| Crystal | Space group | Case | Functional | Remark | Result | measured |
|---|---|---|---|---|---|---|
| beta-Si3N4 | - | interstitial Ir atom, in its lowest form at each charge | r2SCAN | not checked against measurements | transition level above valence band (+1/0) 2.46 eV; pressure coefficient of the transition level's height above the valence band (+1/0) 9 meV/GPa; pressure coefficient of the transition level's depth below the conduction band (+1/0) 6 meV/GPa | - |
| wurtzite GaN | P63mc | Cu incorporated on the Ga sublattice, net spin 3 μB at charge +1 and 2 μB at charge 0 | HSE06 | - | transition level above valence band (+1/0) 0.30 eV; transition level below conduction band (+1/0) 2.91 eV | - |
| substitutional Ta on the Mo site next to S vacancy in freestanding 2H-MoS2 monolayer | - | - | rev-vdW-DF2 | such values missed their lab check | transition level above valence band (+1/0) -0.29 eV; transition level below conduction band (+1/0) 2.02 eV; transition level relative to the vacuum level (+1/0) -6.45 eV; transition level above valence band (0/-1) 0.54 eV; transition level below conduction band (0/-1) 1.18 eV; transition level relative to the vacuum level (0/-1) -5.62 eV | - |
| 3C-SiC | F-43m | Zr on C's site | r2SCAN with HSE06 band edges | less sure for a partly filled d or f shell; a charge may not be stable; an unsure finite-size correction | transition level above valence band (+4/+3) 0.17 eV; transition level below conduction band (+4/+3) 2.06 eV | - |
| wurtzite ZnO | P63mc | In on Zn's site | DD-RSH-CAM + a hydrogenic model with r2SCAN's band mass | the host's gap may be too wide; this method missed its lab check | transition level above valence band (+1/0) 3.91 eV; transition level below conduction band (+1/0) 0.03 eV | ZnO (P63mc): defect level below the conduction band = 63 meV (for In, donor), defect level below the conduction band = 63.2 meV (for In, donor, Zn site) |
| diamond-cubic Ge | Fd-3m | vanadium on a lattice site | HSE06 | an unsure finite-size correction; spin-orbit coupling matters here, and is left out; may be too deep; less sure for a partly filled d or f shell; this method missed its lab check | transition level above valence band (0/-1) 0.04 eV; transition level below conduction band (0/-1) 0.72 eV | - |
| m-ZrO2 | - | Pd incorporated on the Zr sublattice, in its lowest form at each charge | DD-r2SCAN | not checked against measurements | transition level above valence band (-1/-2) 2.81 eV; pressure coefficient of the transition level's height above the valence band (-1/-2) 5 meV/GPa; pressure coefficient of the transition level's depth below the conduction band (-1/-2) -3 meV/GPa | - |
| monoclinic HfO2 | P21/c | Ir on Hf's site | DD-RSH-CAM | spin-orbit coupling matters here, and is left out; less sure for a partly filled d or f shell; the carriers may be the host's own; a charge may not be stable | transition level above valence band (+3/+2) 0.54 eV; transition level below conduction band (+3/+2) 6.25 eV | - |
| an extra Co atom in hydrogenated amorphous silicon nitride (SiN:H) with 20% H | - | mean over cells' lowest sites | PBEsol on r2SCAN geometries | not checked against measurements; the glass is a bond-switching model; the guest binds to a flaw of the glass in some cells; this method may prefer other sites; charge or spin leaves the guest in some cells; inside a band | transition level above valence band (+3/+2) -0.67 eV | - |
| zinc-blende AlSb | - | Cr incorporated on the Al sublattice | DD-RSH-CAM | spin-orbit coupling matters here, and is left out; may be too deep; less sure for a partly filled d or f shell; this method missed its lab check | transition level above valence band (0/-1) 0.42 eV; transition level below conduction band (0/-1) 1.37 eV | - |
| Cu adatom on freestanding monolayer 1T-HfS2 | - | - | r2SCAN+rVV10 | a shallow level, mostly set by the cell's size; depends on the cell's size; such values missed their lab check | transition level above valence band (+1/0) 1.37 eV; transition level below conduction band (+1/0) 0.26 eV; transition level relative to the vacuum level (+1/0) -5.34 eV | - |
| Nb on W's site beside a vacancy of S in free-standing monolayer 2H-WS2 | - | - | dielectric-dependent range-separated hybrid r2SCAN | a charge is only barely stable; such values missed their lab check | transition level above valence band (+1/0) 0.07 eV; transition level below conduction band (+1/0) 2.86 eV; transition level relative to the vacuum level (+1/0) -6.36 eV | - |
| N on O's site in amorphous In-Ga oxide (In:Ga = 1:5) | - | at an O site originally bonded to Ga at 1.87 Å, Ga at 1.89 Å, In at 2.13 Å | HSE06 | a learned potential made the glass; not checked against measurements, and a related check on crystals missed; one site in one model | transition level above valence band (+1/-1) 1.92 eV | - |
| vanadium substituting for W next to a vacancy of Se in an isolated, free-standing 2H-WSe2 monolayer | - | - | dielectric-dependent range-separated hybrid r2SCAN | a charge is only barely stable; such values missed their lab check | transition level above valence band (-1/-2) 2.55 eV; transition level below conduction band (-1/-2) 0.03 eV; transition level relative to the vacuum level (-1/-2) -3.22 eV | - |
| HfSiO4 | I41/amd | As on O's site | G0W0 from r2SCAN + r2SCAN relaxation energies | an unsure finite-size correction; the host's gap may be too narrow; not converged with the cell's size; not checked against measurements | transition level above valence band (+5/+3) 2.82 eV | - |
| zinc-blende GaSb | - | Ti incorporated on the Ga sublattice | G0W0 from r2SCAN + r2SCAN+rVV10 relaxation energies | an unsure finite-size correction; spin-orbit coupling matters here, and is left out; less sure for a partly filled d or f shell; not converged with the cell's size; not checked against measurements | transition level above valence band (+1/0) 0.38 eV | - |
| diamond cubic Si | - | Mg on a lattice site, in its lowest form at each charge | r2SCAN | - | transition level above valence band (0/-1) 0.31 eV; pressure coefficient of the transition level's height above the valence band (0/-1) -3 meV/GPa; pressure coefficient of the transition level's depth below the conduction band (0/-1) -14 meV/GPa | - |
| rhombohedral BaTiO3 | R3m | interstitial F | HSE06 | a lower state may be missing; the host's gap is unsure; the guest may have taken a host atom's site; this method missed its lab check | transition level above valence band (+2/+1) 0.88 eV; transition level below conduction band (+2/+1) 3.40 eV | - |
| bixbyite In2O3 | - | native O interstitial neighboring an interstitial H atom, in its lowest form at each charge | HSE06 | the pair may not be bound; not checked against measurements | transition level above valence band (+2/+1) 0.57 eV; pressure coefficient of the transition level's height above the valence band (+2/+1) -16 meV/GPa; pressure coefficient of the transition level's depth below the conduction band (+2/+1) 53 meV/GPa | - |
| Ti_i (intralayer) in free-standing monolayer 2H-MoSe2 | - | - | r2SCAN+rVV10 | the same atoms are lower as another defect; such values missed their lab check | transition level above valence band (+1/0) 0.06 eV; transition level below conduction band (+1/0) 1.51 eV; transition level relative to the vacuum level (+1/0) -5.52 eV; transition level above valence band (0/-1) 1.56 eV; transition level below conduction band (0/-1) 0.01 eV; transition level relative to the vacuum level (0/-1) -4.02 eV | - |
| bixbyite Dy2O3 | - | As incorporated on the O sublattice | HSE06 | the host's gap may be too narrow; not checked against measurements; 4f levels left out | transition level above valence band (+3/+1) 2.05 eV; transition level below conduction band (+3/+1) 3.43 eV; transition level above valence band (+1/-1) 3.42 eV; transition level below conduction band (+1/-1) 2.05 eV | - |
| cubic GaAs | - | Ti incorporated on the Ga sublattice, in its lowest form at each charge | DD-r2SCAN | - | transition level above valence band (0/-1) 1.14 eV; pressure coefficient of the transition level's height above the valence band (0/-1) 11 meV/GPa; pressure coefficient of the transition level's depth below the conduction band (0/-1) 103 meV/GPa | GaAs (F-43m): defect level above the valence band = 1.29 eV (for Ti, acceptor (-/0), substitutional on cation site) |
| wurtzite AlN | P63mc | Cr incorporated on the Al sublattice | HSE06 | less sure for a partly filled d or f shell; a charge may not be stable; the host's gap may be too narrow; this method missed its lab check | transition level above valence band (+2/+1) 0.14 eV; transition level below conduction band (+2/+1) 5.46 eV | - |
| tetragonal GeSi3 | P-4m2 | La incorporated on the Ge sublattice, an ordered alloy | r2SCAN with HSE06 band edges | less sure for a partly filled d or f shell; a charge may not be stable; this method missed its lab check | transition level above valence band (+1/0) 0.48 eV; transition level below conduction band (+1/0) 0.44 eV; transition level above valence band (0/-1) 0.49 eV; transition level below conduction band (0/-1) 0.44 eV | - |
| alpha-SnO | - | interstitial B atom | DD-RSH-CAM + a hydrogenic model with r2SCAN's band mass | an unsure finite-size correction; a lower state may be missing; the host's gap may be too wide; this method missed its lab check | transition level above valence band (+1/0) 0.49 eV; transition level below conduction band (+1/0) 0.01 eV | - |
| β-Ga2O3 | C2/m | As on O's site, on the O site with 4 Ga neighbours at a mean 2.01 Å, net spin 0 μB at charge +5 and 1 μB at charge +4 | r2SCAN | it has rearranged away from the named sites; the same atoms are lower as another defect; one charge is never the lowest (negative U); an unsure charge correction; this method missed its lab check | transition level above valence band (+5/+4) 1.48 eV; transition level below conduction band (+5/+4) 1.54 eV | - |
| α-quartz SiO2 | P3221 | Hg incorporated on the Si sublattice, net spin 0 μB at charge 0 and 1 μB at charge -1, in a metastable form at charge 0 | HSE06 | - | transition level above valence band (0/-1) 2.33 eV; transition level below conduction band (0/-1) 5.49 eV | - |
| a vacancy of Se beside a vacancy of Se in the same plane in free-standing monolayer 1T-ZrSe2 | - | - | r2SCAN+rVV10 with spin–orbit coupling | a shallow level, mostly set by the cell's size; depends on the cell's size; an unsure charge correction; such values missed their lab check | transition level above valence band (+2/+1) 0.30 eV; transition level below conduction band (+2/+1) 0.39 eV; transition level relative to the vacuum level (+2/+1) -5.54 eV | - |
| GaAl7N8 | Cm | B on Al's site, an ordered alloy, on the 4b site with 4 N neighbours at a mean 1.89 Å | r2SCAN with HSE06 band edges + a polaron self-interaction correction | may be too deep; a charge may not be stable; the host's gap may be too narrow | transition level above valence band (+1/0) 0.09 eV; transition level below conduction band (+1/0) 5.14 eV | - |
| additional lanthanum atom in an a-C:H matrix with 36 atomic percent hydrogen | - | mean over cells' lowest sites | HSE06 on r2SCAN geometries | not checked against measurements; the glass is a bond-switching model | transition level above valence band (+1/0) 1.44 eV | - |
| Y atom occupying the N lattice site of a freestanding h-BN single layer | - | - | rev-vdW-DF2 | the electrons may not be bound; the same atoms are lower as another defect; such values missed their lab check | transition level above valence band (0/-1) 3.64 eV; transition level relative to the vacuum level (0/-1) -2.33 eV | - |
| excess Bi atom dissolved in methylated organosilicate (SiCOH), one –CH3 per Si | - | mean over cells' lowest sites | r2SCAN+rVV10 on r2SCAN geometries | not checked against measurements; the glass is a bond-switching model | transition level above valence band (+2/+1) 0.54 eV; transition level above valence band (+1/0) 2.26 eV; transition level above valence band (0/-1) 4.56 eV | - |